Calculated properties

When the Ir monomer at an A step (square microfacet) on Re(0001) is calculated with r²SCAN+rVV10, the distance to the nearest Re atom at the step's foot is 2.53 Å, the q<sub>Bader</sub> at the step foot is -0.64 e and the Hirshfeld spin moment, absolute value, at the step's foot is 0.00 μ_B.